When monoclinic SrAl4O7 (No. 15) is calculated with r²SCAN+rVV10, the CB to CB+1 separation ΔE at the CBM k-point is 2.71 eV, the minimum splitting between the top two valence bands near the VBM is 0.68 eV, the mh* along the lightest direction is 0.69 mₑ, the energy separation between the VBM and the opposite-spin valence band edge is 0.00 eV and the splitting between the top two valence bands at the VBM is 0.76 eV. We ran r2SCAN on monoclinic Mg5CdO6 (No. 12) and found that its CB to CB+1 separation ΔE at the CBM k-point is 3.66 eV, its minimum splitting between the top two valence bands near the VBM is 0.39 eV, its mh* along the lightest direction is 0.69 mₑ, its effective hole mass mh* along the direction of largest mass is 6.21 mₑ, its energy separation between the VBM and the opposite-spin valence band edge is 0.00 eV and its splitting between the top two valence bands at the VBM is 0.63 eV. When InSiS3 (R-3) is calculated with r2SCAN, the CB to CB+1 separation ΔE at the CBM k-point is 1.12 eV, the minimum splitting between the top two valence bands near the VBM is 0.49 eV, the mh* along the lightest direction is 1.09 mₑ, the effective hole mass mh* along the direction of largest mass is 1.17 mₑ, the energy separation between the VBM and the opposite-spin valence band edge is 0.00 eV and the splitting between the top two valence bands at the VBM is 0.70 eV. When stannite-type CuZn2InS4 is calculated with r2SCAN, the CB to CB+1 separation ΔE at the CBM k-point is 1.57 eV, the minimum splitting between the top two valence bands near the VBM is 0.00 eV, the mh* along the lightest direction is 0.99 mₑ, the effective hole mass mh* along the direction of largest mass is 1.26 mₑ, the energy separation between the VBM and the opposite-spin valence band edge is 0.00 eV and the splitting between the top two valence bands at the VBM is 0.00 eV. We ran r²SCAN+rVV10 on hexagonal RbHg(NO3)Br2 (No. 194) and found that its CB to CB+1 separation ΔE at the CBM k-point is 0.21 eV, its minimum splitting between the top two valence bands near the VBM is 0.00 eV, its mh* along the lightest direction is 37.29 mₑ, its effective hole mass mh* along the direction of largest mass is 39.7 mₑ, its energy separation between the VBM and the opposite-spin valence band edge is 0.00 eV and its splitting between the top two valence bands at the VBM is 0.06 eV. When rhombohedral Bi2MnSe4 (No. 166) is calculated with r²SCAN+rVV10, the CB to CB+1 separation ΔE at the CBM k-point is 0.76 eV, the minimum splitting between the top two valence bands near the VBM is 0.11 eV, the mh* along the lightest direction is 0.48 mₑ, the effective hole mass mh* along the direction of largest mass is 0.65 mₑ, the energy separation between the VBM and the opposite-spin valence band edge is 0.02 eV and the splitting between the top two valence bands at the VBM is 1.13 eV. We ran r2SCAN on trigonal Mg2ZnO3 (No. 164) and found that its CB to CB+1 separation ΔE at the CBM k-point is 3.47 eV, its minimum splitting between the top two valence bands near the VBM is 0.00 eV, its mh* along the lightest direction is 2.15 mₑ, its effective hole mass mh* along the direction of largest mass is 5.95 mₑ, its energy separation between the VBM and the opposite-spin valence band edge is 0.00 eV and its splitting between the top two valence bands at the VBM is 0.00 eV. We ran r²SCAN+rVV10 on GdBiTe3 (R3m) and found that its CB to CB+1 separation ΔE at the CBM k-point is 0.26 eV, its minimum splitting between the top two valence bands near the VBM is 0.11 eV, its mh* along the lightest direction is 0.64 mₑ, its effective hole mass mh* along the direction of largest mass is 0.68 mₑ, its energy separation between the VBM and the opposite-spin valence band edge is 0.06 eV and its splitting between the top two valence bands at the VBM is 0.19 eV. When rhombohedral LiNbF6 (No. 148) is calculated with r²SCAN+rVV10, the CB to CB+1 separation ΔE at the CBM k-point is 0.07 eV, the minimum splitting between the top two valence bands near the VBM is 0.00 eV, the mh* along the lightest direction is 13.96 mₑ, the effective hole mass mh* along the direction of largest mass is 16.97 mₑ, the energy separation between the VBM and the opposite-spin valence band edge is 0.00 eV and the splitting between the top two valence bands at the VBM is 0.05 eV. When monoclinic Sr2FeTaO6 (No. 12) is calculated with r²SCAN+rVV10, the CB to CB+1 separation ΔE at the CBM k-point is 0.04 eV, the minimum splitting between the top two valence bands near the VBM is 0.00 eV, the mh* along the lightest direction is 2.15 mₑ, the effective hole mass mh* along the direction of largest mass is 2.62 mₑ, the energy separation between the VBM and the opposite-spin valence band edge is 0.00 eV and the splitting between the top two valence bands at the VBM is 0.08 eV. When AgCd2AlSe4 (I-42m) is calculated with r²SCAN+rVV10, the CB to CB+1 separation ΔE at the CBM k-point is 1.85 eV, the minimum splitting between the top two valence bands near the VBM is 0.11 eV, the mh* along the lightest direction is 1.21 mₑ, the effective hole mass mh* along the direction of largest mass is 1.41 mₑ, the energy separation between the VBM and the opposite-spin valence band edge is 0.00 eV and the splitting between the top two valence bands at the VBM is 0.18 eV. We ran r²SCAN+rVV10 on rhombohedral Sr3WO6 (No. 148) and found that its CB to CB+1 separation ΔE at the CBM k-point is 0.26 eV, its minimum splitting between the top two valence bands near the VBM is 0.00 eV, its mh* along the lightest direction is 5.16 mₑ, its effective hole mass mh* along the direction of largest mass is 7.07 mₑ, its energy separation between the VBM and the opposite-spin valence band edge is 0.00 eV and its splitting between the top two valence bands at the VBM is 0.09 eV. We ran r²SCAN+rVV10 on ecandrewsite (ZnTiO3) and found that its CB to CB+1 separation ΔE at the CBM k-point is 0.39 eV, its minimum splitting between the top two valence bands near the VBM is 0.00 eV, its mh* along the lightest direction is 1.68 mₑ, its effective hole mass mh* along the direction of largest mass is 1.78 mₑ, its energy separation between the VBM and the opposite-spin valence band edge is 0.00 eV and its splitting between the top two valence bands at the VBM is 0.59 eV. We ran r²SCAN+rVV10 on hexagonal CsHg(NO3)Br2 (No. 194) and found that its CB to CB+1 separation ΔE at the CBM k-point is 0.24 eV, its minimum splitting between the top two valence bands near the VBM is 0.00 eV, its mh* along the lightest direction is 49.86 mₑ, its energy separation between the VBM and the opposite-spin valence band edge is 0.00 eV and its splitting between the top two valence bands at the VBM is 0.00 eV. We ran r²SCAN+rVV10 on double perovskite Ba2YBiO6 (Fm-3m) and found that its CB to CB+1 separation ΔE at the CBM k-point is 3.89 eV, its minimum splitting between the top two valence bands near the VBM is 0.00 eV, its mh* along the lightest direction is 2.17 mₑ, its effective hole mass mh* along the direction of largest mass is 2.17 mₑ, its energy separation between the VBM and the opposite-spin valence band edge is 0.00 eV and its splitting between the top two valence bands at the VBM is 0.00 eV. When Ga3SiCN3 (Pmn21) is calculated with r2SCAN, the CB to CB+1 separation ΔE at the CBM k-point is 1.73 eV, the minimum splitting between the top two valence bands near the VBM is 0.01 eV, the mh* along the lightest direction is 0.66 mₑ, the effective hole mass mh* along the direction of largest mass is 19.4 mₑ, the energy separation between the VBM and the opposite-spin valence band edge is 0.00 eV and the splitting between the top two valence bands at the VBM is 0.03 eV. When tetragonal BaSe3 (No. 113) is calculated with r²SCAN+rVV10, the CB to CB+1 separation ΔE at the CBM k-point is 0.34 eV, the minimum splitting between the top two valence bands near the VBM is 0.00 eV, the mh* along the lightest direction is 1.90 mₑ, the effective hole mass mh* along the direction of largest mass is 2.37 mₑ, the energy separation between the VBM and the opposite-spin valence band edge is 0.00 eV and the splitting between the top two valence bands at the VBM is 0.00 eV. We ran r²SCAN+rVV10 on calcite-type GaBO3 (R-3c) and found that its CB to CB+1 separation ΔE at the CBM k-point is 2.14 eV, its minimum splitting between the top two valence bands near the VBM is 0.00 eV, its mh* along the lightest direction is 2.11 mₑ, its effective hole mass mh* along the direction of largest mass is 3.20 mₑ, its energy separation between the VBM and the opposite-spin valence band edge is 0.00 eV and its splitting between the top two valence bands at the VBM is 0.00 eV. We ran r²SCAN+rVV10 on tetragonal Sr2Cu2CoO2Se2 (No. 139) and found that its CB to CB+1 separation ΔE at the CBM k-point is 0.11 eV, its minimum splitting between the top two valence bands near the VBM is 0.00 eV, its mh* along the lightest direction is 1.44 mₑ, its effective hole mass mh* along the direction of largest mass is 4.96 mₑ, its energy separation between the VBM and the opposite-spin valence band edge is 0.00 eV and its splitting between the top two valence bands at the VBM is 0.00 eV. When rhombohedral GdBN2 (No. 167) is calculated with r²SCAN+rVV10, the CB to CB+1 separation ΔE at the CBM k-point is 0.21 eV, the minimum splitting between the top two valence bands near the VBM is 0.00 eV, the mh* along the lightest direction is 1.23 mₑ, the effective hole mass mh* along the direction of largest mass is 2.28 mₑ, the energy separation between the VBM and the opposite-spin valence band edge is 0.07 eV and the splitting between the top two valence bands at the VBM is 0.14 eV. We ran r²SCAN+rVV10 on orthorhombic Li2CdGeS4 (No. 31) and found that its CB to CB+1 separation ΔE at the CBM k-point is 0.57 eV, its minimum splitting between the top two valence bands near the VBM is 0.02 eV, its mh* along the lightest direction is 0.73 mₑ, its effective hole mass mh* along the direction of largest mass is 4.27 mₑ, its energy separation between the VBM and the opposite-spin valence band edge is 0.00 eV and its splitting between the top two valence bands at the VBM is 0.09 eV. When ilmenite-type MgGeO3 (R-3) is calculated with r2SCAN, the CB to CB+1 separation ΔE at the CBM k-point is 2.96 eV, the minimum splitting between the top two valence bands near the VBM is 0.01 eV, the mh* along the lightest direction is 3.17 mₑ, the effective hole mass mh* along the direction of largest mass is 4.50 mₑ, the energy separation between the VBM and the opposite-spin valence band edge is 0.00 eV and the splitting between the top two valence bands at the VBM is 0.13 eV. We ran r2SCAN on MgTeO4 (P21/c) and found that its CB to CB+1 separation ΔE at the CBM k-point is 3.27 eV, its minimum splitting between the top two valence bands near the VBM is 0.23 eV, its mh* along the lightest direction is 1.64 mₑ, its effective hole mass mh* along the direction of largest mass is 3.04 mₑ, its energy separation between the VBM and the opposite-spin valence band edge is 0.00 eV and its splitting between the top two valence bands at the VBM is 0.30 eV. We ran r²SCAN+rVV10 on K2MgZnF6 (P4/mmm) and found that its CB to CB+1 separation ΔE at the CBM k-point is 3.66 eV, its minimum splitting between the top two valence bands near the VBM is 0.58 eV, its mh* along the lightest direction is 0.84 mₑ, its effective hole mass mh* along the direction of largest mass is 9.84 mₑ, its energy separation between the VBM and the opposite-spin valence band edge is 0.00 eV and its splitting between the top two valence bands at the VBM is 0.92 eV.